First-principles data

Ta4ZnGaC2 (P-6m2), Sn_Ga defect, 1 in 4
functional: hybrid DFT (HSE06)
DOS near EF (about ±0.4 eV): 0.312 states/eV per atom